Computed values

Calculations on MgHg3SeTe3 in R3m (+1.6% biaxial strain in the (0001) plane) with DFT-PBEsol yield a lowest optical-branch frequency at the BZ center (negative for an imaginary mode) of 16.63 cm⁻¹.
Calculations on AsNb$_{2}$P in No. 44 with SevenNet-0 (machine-learned potential) yield a lowest optical-branch frequency at the BZ center (negative for an imaginary mode) of 117.6 cm⁻¹.
With DFT-PBEsol, we obtain for the beryllium lithium bromide BeLi$_{2}$Br$_{4}$ in No. 121 a lowest optical-branch frequency at the BZ center (negative for an imaginary mode) of 41.83 cm⁻¹, a ⟨ε$_{∞}$⟩ of 2.953, a direction-averaged n(0) of 1.718 and an optical birefringence (extraordinary minus ordinary) of 0.010.
With EAM (force field), we obtain for intermetallic Ag$_{2}$Ni$_{5}$ in No. 139 a lowest optical-branch frequency at the BZ center (negative for an imaginary mode) of 65.12 cm⁻¹.
With HSEsol, we obtain for InNiSn in F-43m a lowest optical-branch frequency at the BZ center (negative for an imaginary mode) of 146.6 cm⁻¹.
Calculations on BaBr$_{6}$KRbSr in No. 146 with DFT-PBEsol yield a lowest optical-branch frequency at the BZ center (negative for an imaginary mode) of 39.33 cm⁻¹, a ⟨ε$_{∞}$⟩ of 2.778, a direction-averaged n(0) of 1.667 and an optical birefringence (extraordinary minus ordinary) of -0.009.
Calculations on intermetallic LaAg$_{2}$Al$_{2}$ in No. 139 ((110) biaxial strain, ε = +0.75%) with DFT-HSE06 yield a lowest optical-branch frequency at the BZ center (negative for an imaginary mode) of 59.19 cm⁻¹.
With DFT-HSE06, we obtain for CLaMo$_{2}$Si$_{2}$ in No. 123 (ε_[110] = +0.8%, uniaxial) a lowest optical-branch frequency at the BZ center (negative for an imaginary mode) of 126.1 cm⁻¹.
Calculations on intermetallic TiAu$_{4}$ in No. 87 (ε_[100] = -1.5%, uniaxial) with DFT-r2SCAN yield a lowest optical-branch frequency at the BZ center (negative for an imaginary mode) of 66.84 cm⁻¹.
Calculations on AgPb2Br5 in C2/c with DFT-r2SCAN yield a lowest optical-branch frequency at the BZ center (negative for an imaginary mode) of 18.61 cm⁻¹, a ⟨ε$_{∞}$⟩ of 5.454 and a direction-averaged n(0) of 2.335.
With DFT-r2SCAN, we obtain for Hg$_{2}$S$_{4}$Si in No. 121 a lowest optical-branch frequency at the BZ center (negative for an imaginary mode) of 26.74 cm⁻¹, a ⟨ε$_{∞}$⟩ of 6.416 and a direction-averaged n(0) of 2.533.
With DFT-PBEsol, we obtain for the tantalum molybdenum nitride TaMoN in No. 129 a lowest optical-branch frequency at the BZ center (negative for an imaginary mode) of 112.1 cm⁻¹.
With PET-OMAD-S (machine-learned potential), we obtain for CdIn$_{4}$P$_{4}$S in No. 160 a lowest optical-branch frequency at the BZ center (negative for an imaginary mode) of 35.99 cm⁻¹.
With DFT-HSE06, we obtain for intermetallic TiNbGaAl in No. 47 ((100) biaxial strain, ε = +1%) a lowest optical-branch frequency at the BZ center (negative for an imaginary mode) of 172.1 cm⁻¹.
Calculations on CsNO$_{2}$ in No. 5 with DFT-r2SCAN yield a lowest optical-branch frequency at the BZ center (negative for an imaginary mode) of 60.18 cm⁻¹.
Calculations on the scandium aluminum nitride Sc$_{2}$AlN$_{3}$ in No. 139 (at 1.5 GPa) with DFT-PBEsol yield a lowest optical-branch frequency at the BZ center (negative for an imaginary mode) of 151.2 cm⁻¹.
With PET-OMat-S (machine-learned potential), we obtain for intermetallic WFe$_{2}$Ni in No. 123 (at 2.5 GPa) a lowest optical-branch frequency at the BZ center (negative for an imaginary mode) of 150.7 cm⁻¹.
With DFT-PBEsol, we obtain for MoP in P-6m2 (+1.5% shear strain between [0001] and [11-20]) a lowest optical-branch frequency at the BZ center (negative for an imaginary mode) of 397.9 cm⁻¹, a total EPC strength λ of 0.268 and an electron MFP at room temperature of 11.18 nm.
Calculations on GaInMg$_{4}$N$_{8}$Nb$_{2}$ in No. 6 with DFT-r2SCAN yield a lowest optical-branch frequency at the BZ center (negative for an imaginary mode) of 110.8 cm⁻¹, a ⟨ε$_{∞}$⟩ of 5.396 and a direction-averaged n(0) of 2.323.
With PET-OMat-S (machine-learned potential), we obtain for Au$_{2}$GeSnSr in No. 44 a lowest optical-branch frequency at the BZ center (negative for an imaginary mode) of 27.65 cm⁻¹.
Calculations on Be$_{2}$Hg$_{4}$Se$_{5}$Te in No. 156 with DFT-r2SCAN yield a lowest optical-branch frequency at the BZ center (negative for an imaginary mode) of 13.00 cm⁻¹.
Calculations on SnPbSeTe in Pmc21 with r2SCAN+rVV10 yield a lowest optical-branch frequency at the BZ center (negative for an imaginary mode) of 17.69 cm⁻¹.
With DFT-r2SCAN, we obtain for HgS in P63mc a lowest optical-branch frequency at the BZ center (negative for an imaginary mode) of 13.70 cm⁻¹.
With r2SCAN+D3(BJ), we obtain for BiSb$_{2}$ScSe$_{2}$Te$_{4}$ in No. 6 ((010) biaxial strain, ε = +1%) a lowest optical-branch frequency at the BZ center (negative for an imaginary mode) of 38.28 cm⁻¹.
With HSE06+D3, we obtain for 1T-PtS$_{2}$ in No. 164 ([1$\bar{1}$00]–[0001] shear strain: +1.12%) a lowest optical-branch frequency at the BZ center (negative for an imaginary mode) of 326.2 cm⁻¹.
With DFT-HSE06, we obtain for the magnesium indium telluride MgIn$_{2}$Te$_{4}$ in No. 111 a lowest optical-branch frequency at the BZ center (negative for an imaginary mode) of 45.33 cm⁻¹.
With PET-OMat-S (machine-learned potential), we obtain for Cu3Au-type Pt$_{3}$V (uniaxial strain ∥ [111]: +2%, transverse dimensions constant) a lowest optical-branch frequency at the BZ center (negative for an imaginary mode) of 94.03 cm⁻¹.
Calculations on MoNbSeTe$_{3}$ in No. 156 with r2SCAN+rVV10 yield a lowest optical-branch frequency at the BZ center (negative for an imaginary mode) of 21.82 cm⁻¹.
With SevenNet-l3i5 (machine-learned potential), we obtain for the lanthanum aluminum fluoride LaAlF$_{6}$ in No. 148 a lowest optical-branch frequency at the BZ center (negative for an imaginary mode) of 59.16 cm⁻¹.
Calculations on C$_{2}$GeSi$_{5}$ in No. 25 with HISS yield a lowest optical-branch frequency at the BZ center (negative for an imaginary mode) of 114.6 cm⁻¹.
With DFT-HSE06, we obtain for Ni3InC in Pm-3m a lowest optical-branch frequency at the BZ center (negative for an imaginary mode) of 147.8 cm⁻¹.
Calculations on the silver cadmium tin selenide Ag$_{2}$CdSnSe$_{4}$ in No. 121 ((110) biaxial strain, ε = +3%) with PET-OMat-S (machine-learned potential) yield a lowest optical-branch frequency at the BZ center (negative for an imaginary mode) of 31.88 cm⁻¹.